Crystal & System & Functional & Remark & Result \\
\hline
reaction Al(N(CH3)2)(Cp)* → Al(Cp)* + N(CH3)2* on Al-terminated NiAl(100) & - & harmonic transition-state theory on r2SCAN+rVV10//rev-vdW-DF2 & the same calculation in rev-vdW-DF2 missed its lab check on barriers; an adsorbate's ring lies on the surface, and has nearly left its metal & log10 kf(200 °C) in s⁻¹ 1.4; log10 kf(300 °C) in s⁻¹ 3.4; log10 kf(400 °C) in s⁻¹ 4.9; log10 kb (s⁻¹ per site, unit coverages) at 300 °C 4.9 \\
surface reaction SiH2Cl2* → SiH2Cl* + Cl* over Si-terminated NbSi2(10-12) with a preadsorbed Cl density of 9.1 per nm² & supercell area of 1.53 nm² & harmonic transition-state theory on optB88-vdW//rev-vdW-DF2 & the same calculation in rev-vdW-DF2 missed its lab check on clean surfaces' barriers; the surface itself rearranges; the layer rearranges into a lower form than its reference; an adsorbed state may be short-lived; it may split as it lands; the layer has a lower arrangement that the search missed; counts from the reactant's rearranged layer; the top may be too high, as its layer is in a higher form than the reactant's; the search may have missed a lower arrangement of the layer; may include a further rebuilding of the surface; only an estimate, as no saddle converged & log10 kf(200 °C) in s⁻¹ -9.8; log10 kf(300 °C) in s⁻¹ -6.3; log10 kf(400 °C) in s⁻¹ -3.9 \\
the reaction cyclo[C(CH3)(NCH3)N(CH3)Si]* → SiC(CH3)(NCH3)2* on Ni(111) & - & harmonic transition-state theory on rev-vdW-DF2 & this method missed its lab check on barriers; a bond is so stretched that an adsorbate may be little more than its pieces; probably too high; only an estimate, as no saddle converged; further bonds break past the saddle & log10 kf(200 °C) in s⁻¹ 0.1; log10 kf(300 °C) in s⁻¹ 2.4; log10 kf(400 °C) in s⁻¹ 3.9 \\
the reaction NH3* → NH2* + H* on Ir(111) precovered with 2.9 CH2CHCH2 per nm² & 1.03 nm² cell & harmonic transition-state theory on optB88-vdW//rev-vdW-DF2 & the same calculation in rev-vdW-DF2 missed its lab check on clean surfaces' barriers & log10 kf(200 °C) in s⁻¹ 2.7; log10 kf(300 °C) in s⁻¹ 4.4; log10 kf(400 °C) in s⁻¹ 5.6; log10 kb (s⁻¹ per site, unit coverages) at 300 °C 4.5; log10 of the reactive sticking probability at 300 °C, assuming no blocking by the layer -5.9 \\
reaction Rh(MeCp)(chd)* → Rh(chd)* + (MeCp)* on Rh(111) precovered with 5.7 NH per nm² & 1.57 nm² cell, chd: 1,3-cyclohexadiene & harmonic transition-state theory on r2SCAN+rVV10//rev-vdW-DF2 & the same calculation in rev-vdW-DF2 missed its lab check on clean surfaces' barriers; the barrier may be far too high, as the path may not begin at the reactant's lowest pose; DFT didn't follow the whole path; the slab's lower magnetic state isn't used; may be too fast, as any rise to the separated fragments isn't counted & log10 kf(200 °C) in s⁻¹ -3.0; log10 kf(300 °C) in s⁻¹ -0.4; log10 kf(400 °C) in s⁻¹ 1.5; log10 of the reactive sticking probability at 300 °C, assuming no blocking by the layer -9.1 \\
surface reaction AlH(CH3)2Cl* + TiCl3* ⟶ Ti(CH3)Cl3* + AlH(CH3)Cl* on the Al-terminated Al3Ti(110) slab & - & harmonic transition-state theory on optB88-vdW//rev-vdW-DF2 & the same calculation in rev-vdW-DF2 missed its lab check on barriers; a lower path, on which other bonds change too, may exist & log10 of the site-normalized forward rate constant in s⁻¹ at unit coverages, 200 °C 3.3; log10 of the site-normalized forward rate constant in s⁻¹ at unit coverages, 300 °C 4.8; log10 of the site-normalized forward rate constant in s⁻¹ at unit coverages, 400 °C 5.9; log10 kb (s⁻¹ per site, unit coverages) at 300 °C 1.8 \\
bond-scission step SiClN(C(CH3)(NCH3))(CH3)* -> SiN(C(CH3)(NCH3))(CH3)* + Cl* on Ni/Si-terminated NiSi(010) in the b < a < c axis setting & - & harmonic transition-state theory on rev-vdW-DF2 & this method missed its lab check on barriers & log10 kf(200 °C) in s⁻¹ 8.8; log10 kf(300 °C) in s⁻¹ 9.7; log10 kf(400 °C) in s⁻¹ 10.2; log10 kb (s⁻¹ per site, unit coverages) at 300 °C 8.2 \\
the reaction SiCl3CH2CHCH2* → SiCl2CH2CHCH2* + Cl* on Co/Si-terminated CoSi2(110) & - & harmonic transition-state theory on optB88-vdW//rev-vdW-DF2 & the same calculation in rev-vdW-DF2 missed its lab check on barriers & log10 kf(200 °C) in s⁻¹ 6.2; log10 kf(300 °C) in s⁻¹ 7.2; log10 kf(400 °C) in s⁻¹ 8.0; log10 kb (s⁻¹ per site, unit coverages) at 300 °C -0.6; reactive sticking coefficient at 300 °C (log10) -0.1 \\
reaction Mo(EtCp)* → Mo* + (EtCp)* on Mo(110) & - & harmonic transition-state theory on RPBE//rev-vdW-DF2 & an adsorbate's ring lies on the surface, and has nearly left its metal & log10 kf(200 °C) in s⁻¹ 12.0; log10 kf(300 °C) in s⁻¹ 12.2; log10 kf(400 °C) in s⁻¹ 12.4 \\
Ru(CH3)F4 + H → RuF4 + CH4 reaction with all species adsorbed on Al/Ru-terminated RuAl(110) & - & harmonic transition-state theory on r2SCAN+rVV10//rev-vdW-DF2 & the same calculation in rev-vdW-DF2 missed its lab check on barriers; the barrier may be far too high, as the top wasn't joined to the reactant; no saddle, as the path falls straight to the products; the slab's lower magnetic state isn't used & log10 of the site-normalized forward rate constant in s⁻¹ at unit coverages, 200 °C -1.6; log10 of the site-normalized forward rate constant in s⁻¹ at unit coverages, 300 °C 1.0; log10 of the site-normalized forward rate constant in s⁻¹ at unit coverages, 400 °C 2.9 \\
surface step CCHCHCHCCHCHC* + O* → CCHCHCCCHCHC* + OH* on the (111) face of platinum & - & harmonic transition-state theory on rev-vdW-DF2 & this method missed its lab check on barriers & log10 of the site-normalized forward rate constant in s⁻¹ at unit coverages, 200 °C 2.6; log10 of the site-normalized forward rate constant in s⁻¹ at unit coverages, 300 °C 4.4; log10 of the site-normalized forward rate constant in s⁻¹ at unit coverages, 400 °C 5.7; log10 kb (s⁻¹ per site, unit coverages) at 300 °C 4.2 \\
reaction of adsorbed Mo(NH)I3 to form adsorbed Mo(HI)NI2 at the molybdenum/nitrogen-terminated (001) face of beta-phase Mo2N & - & harmonic transition-state theory on rev-vdW-DF2 & this method missed its lab check on barriers; the program warned about an electronic state; only an estimate, as no saddle converged & log10 kf(200 °C) in s⁻¹ -11.5; log10 kf(300 °C) in s⁻¹ -6.9; log10 kf(400 °C) in s⁻¹ -3.6 \\
I loss from adsorbed SiH2I2 to give SiH2I* and I* on the Co/Si termination of CoSi(100) after preadsorption of 8.5 Cl atoms nm⁻² & supercell area of 1.17 nm² & harmonic transition-state theory on r2SCAN+rVV10//rev-vdW-DF2 & the same calculation in rev-vdW-DF2 missed its lab check on clean surfaces' barriers; the surface itself rearranges; it may split as it lands; the saddle has no imaginary mode on a rigid slab; the layer rearranges into a higher form than its reference, and a lower one may exist; the barrier may be too low, as DFT didn't follow the whole path; the slab's lower magnetic state isn't used & log10 kf(200 °C) in s⁻¹ -14.9; log10 kf(300 °C) in s⁻¹ -10.4; log10 kf(400 °C) in s⁻¹ -7.2 \\
Co(acac)3(ads) + O(ads) → Co(acac)2(ads) + CH3C(O)2CHC(CH3)O(ads) on Co(0001) & acac: acetylacetonate & harmonic transition-state theory on r2SCAN+rVV10//rev-vdW-DF2 & the same calculation in rev-vdW-DF2 missed its lab check on barriers; its magnetic state may differ from rev-vdW-DF2's; the barrier may be far too high, as the path may not begin at the reactant's lowest pose; DFT didn't follow the whole path & log10 of the site-normalized forward rate constant in s⁻¹ at unit coverages, 200 °C -6.7; log10 of the site-normalized forward rate constant in s⁻¹ at unit coverages, 300 °C -3.2; log10 of the site-normalized forward rate constant in s⁻¹ at unit coverages, 400 °C -0.7; log10 kb (s⁻¹ per site, unit coverages) at 300 °C -0.2 \\
the reaction HCOOH* → HCO* + OH* on Ru(10-15) precovered with 1.8 (Cp) per nm² & 1.69 nm² cell & harmonic transition-state theory on RPBE//rev-vdW-DF2 & - & log10 kf(200 °C) in s⁻¹ 7.3; log10 kf(300 °C) in s⁻¹ 8.4; log10 kf(400 °C) in s⁻¹ 9.1; log10 kb (s⁻¹ per site, unit coverages) at 300 °C 3.4 \\
the reaction AlH(CH3)2Cl* + Cu* → Al(CH3)2Cl* + CuH* on Al/Cu-terminated η2-CuAl(001) (axes b < c < a) & - & harmonic transition-state theory on optB88-vdW//rev-vdW-DF2 & the same calculation in rev-vdW-DF2 missed its lab check on barriers; the saddle is only one stage's, and another may be higher; DFT didn't follow the whole path & log10 of the site-normalized forward rate constant in s⁻¹ at unit coverages, 200 °C 5.4; log10 of the site-normalized forward rate constant in s⁻¹ at unit coverages, 300 °C 6.6; log10 of the site-normalized forward rate constant in s⁻¹ at unit coverages, 400 °C 7.5; log10 kb (s⁻¹ per site, unit coverages) at 300 °C 4.4 \\
the reaction SiH4* + F* → SiH3* + HF* on Si-terminated MnP-type RhSi(011) (axes b < a < c) precovered with 10.1 F per nm² & 1.58 nm² cell & harmonic transition-state theory on RPBE//rev-vdW-DF2 & the surface itself rearranges; the layer rearranges into a lower form than its reference; an adsorbed state may be short-lived; it may split as it lands; the layer has a lower arrangement that the search missed; the barrier may be too high, as the path starts above the reactants' lowest state; may include a further rebuilding of the surface & log10 of the site-normalized forward rate constant in s⁻¹ at unit coverages, 200 °C -15.9; log10 of the site-normalized forward rate constant in s⁻¹ at unit coverages, 300 °C -10.8; log10 of the site-normalized forward rate constant in s⁻¹ at unit coverages, 400 °C -7.3 \\
Al(N(CH3)2)(C2H5)2_ads → Al(C2H5)2_ads + N(CH3)2_ads on Al-terminated D023-ZrAl3(110) & - & harmonic transition-state theory on r2SCAN+rVV10//rev-vdW-DF2 & the same calculation in rev-vdW-DF2 missed its lab check on barriers; a stray imaginary mode, so a lower structure may lie near; a reactant or product has no intact minimum; further bonds break past the saddle & log10 kf(200 °C) in s⁻¹ 6.9; log10 kf(300 °C) in s⁻¹ 8.1; log10 kf(400 °C) in s⁻¹ 9.0; reactive sticking coefficient at 300 °C (log10) 0.0 \\
Al(CH3)3F(a) + WOF3(a) → Al(CH3)2F(a) + WO(CH3)F3(a) on a W(110) surface & - & harmonic transition-state theory on RPBE//rev-vdW-DF2 & a pose with a barely broken bond is lower; a lower path, on which other bonds change too, may exist; further bonds break past the saddle & log10 of the site-normalized forward rate constant in s⁻¹ at unit coverages, 200 °C -5.2; log10 of the site-normalized forward rate constant in s⁻¹ at unit coverages, 300 °C -2.0; log10 of the site-normalized forward rate constant in s⁻¹ at unit coverages, 400 °C 0.2 \\
reaction Hf(MeCp)(NH)* + H* → Hf(NH)* + MeCpH* on Hf/N-terminated HfN(100) & MeCpH: 1-methylcyclopentadiene & harmonic transition-state theory on rev-vdW-DF2 & this method missed its lab check on barriers; the saddle is only one stage's, and another may be higher; a lower path, on which other bonds change too, may exist; DFT didn't follow the whole path & log10 of the site-normalized forward rate constant in s⁻¹ at unit coverages, 200 °C -11.8; log10 of the site-normalized forward rate constant in s⁻¹ at unit coverages, 300 °C -7.7; log10 of the site-normalized forward rate constant in s⁻¹ at unit coverages, 400 °C -4.8; log10 kb (s⁻¹ per site, unit coverages) at 300 °C 8.3 \\
H elimination from adsorbed SiH2CH3 to adsorbed SiHCH3 on Si-terminated ZrSi2(021) (lattice axes c < a < b) & - & harmonic transition-state theory on RPBE//rev-vdW-DF2 & - & log10 kf(200 °C) in s⁻¹ 8.4; log10 kf(300 °C) in s⁻¹ 9.2; log10 kf(400 °C) in s⁻¹ 9.8; log10 kb (s⁻¹ per site, unit coverages) at 300 °C 6.8 \\
reaction Ti(CH3CH(CH3)O)2* → Ti(CH3CH(CH3)O)* + CH3CH(CH3)O* on Si/Ti-terminated C54-TiSi2(131) (axes a < b < c) & - & harmonic transition-state theory on RPBE//rev-vdW-DF2 & - & log10 kf(200 °C) in s⁻¹ 0.9; log10 kf(300 °C) in s⁻¹ 3.1; log10 kf(400 °C) in s⁻¹ 4.7; log10 kb (s⁻¹ per site, unit coverages) at 300 °C 10.0 \\
the reaction Si2H6* → SiH3SiH2* + H* on Si-terminated tetragonal WSi2(112) precovered with 6.4 Br per nm² & 1.24 nm² cell & harmonic transition-state theory on RPBE//rev-vdW-DF2 & the surface itself rearranges; the layer has a lower arrangement that the search missed; the saddle has no imaginary mode on a rigid slab; the saddle is mainly another motion than the bond's breaking; the reactant is unbound in this method, so this means little & log10 kf(200 °C) in s⁻¹ -7.1; log10 kf(300 °C) in s⁻¹ -3.9; log10 kf(400 °C) in s⁻¹ -1.6 \\
reaction SiI* + H* → HI* + Si* on Si-terminated TaSi2(10-12) precovered with 7.9 Si per nm² & supercell area of 1.53 nm² & harmonic transition-state theory on RPBE//rev-vdW-DF2 & the surface itself rearranges & log10 of the site-normalized forward rate constant in s⁻¹ at unit coverages, 200 °C -0.2; log10 of the site-normalized forward rate constant in s⁻¹ at unit coverages, 300 °C 2.3; log10 of the site-normalized forward rate constant in s⁻¹ at unit coverages, 400 °C 4.0 \\
transfer of one chlorine atom from RhCl(CO)2* to the surface, leaving Rh(CO)2*, on RhAl(110) (Al/Rh-terminated, 5.9 preadsorbed CH3/nm²) & supercell area of 1.01 nm² & harmonic transition-state theory on r2SCAN+rVV10//rev-vdW-DF2 & the same calculation in rev-vdW-DF2 missed its lab check on clean surfaces' barriers; it may split as it lands; no saddle, as the path falls straight to the products; may be too fast, as any rise to the separated fragments isn't counted & log10 kf(200 °C) in s⁻¹ 13.0; log10 kf(300 °C) in s⁻¹ 13.1; log10 kf(400 °C) in s⁻¹ 13.1 \\
reaction SiCl* → Cl* + Si* on Ru/Si-terminated CsCl-type RuSi(110) precovered with 14.4 Si per nm² & supercell area of 0.97 nm² & harmonic transition-state theory on RPBE//rev-vdW-DF2 & the surface itself rearranges; an adsorbed state may be short-lived; the barrier may be too high, as the path starts above the reactants' lowest state; the saddle has no imaginary mode on a rigid slab & log10 kf(200 °C) in s⁻¹ 2.0; log10 kf(300 °C) in s⁻¹ 3.9; log10 kf(400 °C) in s⁻¹ 5.3; log10 kb (s⁻¹ per site, unit coverages) at 300 °C 3.6 \\
Cl transfer to the surface (SiCl4* → SiCl3* + Cl*) on the Si-terminated Mo3Si(110) slab with a preadsorbed F layer of 14.8 atoms nm⁻² & supercell area of 1.35 nm² & harmonic transition-state theory on optB88-vdW//rev-vdW-DF2 & the same calculation in rev-vdW-DF2 missed its lab check on clean surfaces' barriers; the surface itself rearranges; the layer has a lower arrangement that the search missed; the barrier may be too high, as the path starts above the reactants' lowest state; the layer rearranges into a higher form than its reference, and a lower one may exist; may include a further rebuilding of the surface; no saddle was found on the path & log10 kf(200 °C) in s⁻¹ -10.9; log10 kf(300 °C) in s⁻¹ -6.7; log10 kf(400 °C) in s⁻¹ -3.8 \\
SiN(CH3)2* → N(CH3)2* + Si* on Ti5Si3(0001) (Si/Ti-terminated) & - & harmonic transition-state theory on r2SCAN+rVV10//rev-vdW-DF2 & the same calculation in rev-vdW-DF2 missed its lab check on barriers; run without spin, with rev-vdW-DF2's change with spin added; the program warned about an electronic state & log10 kf(200 °C) in s⁻¹ 2.5; log10 kf(300 °C) in s⁻¹ 4.4; log10 kf(400 °C) in s⁻¹ 5.8; log10 kb (s⁻¹ per site, unit coverages) at 300 °C 1.1 \\
Al(CH3)* + H* → Al* + CH4* on the Al-terminated Ni2Al3(10-11) surface & - & harmonic transition-state theory on RPBE//rev-vdW-DF2 & - & log10 of the site-normalized forward rate constant in s⁻¹ at unit coverages, 200 °C -6.2; log10 of the site-normalized forward rate constant in s⁻¹ at unit coverages, 300 °C -2.8; log10 of the site-normalized forward rate constant in s⁻¹ at unit coverages, 400 °C -0.4; log10 kb (s⁻¹ per site, unit coverages) at 300 °C -2.1 \\
Si2H6(ads) → SiH3SiH2(ads) + H(ads) on Ni-terminated δ-Ni2Si(100) (axes b < a < c), Si-precovered at 13.4 nm⁻² & supercell area of 1.05 nm² & harmonic transition-state theory on r2SCAN+rVV10//rev-vdW-DF2 & the same calculation in rev-vdW-DF2 missed its lab check on clean surfaces' barriers; the surface itself rearranges & log10 kf(200 °C) in s⁻¹ 9.1; log10 kf(300 °C) in s⁻¹ 9.6; log10 kf(400 °C) in s⁻¹ 9.9; log10 kb (s⁻¹ per site, unit coverages) at 300 °C -6.4; reactive sticking coefficient at 300 °C (log10) -2.0 \\
reaction Al(N(CH3)2)3* → Al(N(CH3)2)2* + N(CH3)2* on Al/Sc-terminated Al3Sc(111) precovered with 15.3 Al per nm² & supercell area of 2.03 nm² & harmonic transition-state theory on RPBE//rev-vdW-DF2 & the surface itself rearranges; the layer rearranges into a higher form than its reference, and a lower one may exist; may be too fast, as any rise to the separated fragments isn't counted & log10 kf(200 °C) in s⁻¹ 5.5; log10 kf(300 °C) in s⁻¹ 6.9; log10 kf(400 °C) in s⁻¹ 7.9; reactive sticking coefficient at 300 °C (log10) -3.8 \\
MoOCl4(a) → MoOCl3(a) + Cl(a) on Si-terminated t-MoSi2(112) predosed to a coverage of 5.6 I atoms/nm² & supercell area of 1.24 nm² & harmonic transition-state theory on r2SCAN+rVV10//rev-vdW-DF2 & the same calculation in rev-vdW-DF2 missed its lab check on clean surfaces' barriers; the surface itself rearranges; the layer rearranges into a higher form than its reference, and a lower one may exist; the search may have missed a lower arrangement of the layer; may be too fast, as any rise to the separated fragments isn't counted & log10 kf(200 °C) in s⁻¹ 11.4; log10 kf(300 °C) in s⁻¹ 11.6; log10 kf(400 °C) in s⁻¹ 11.8 \\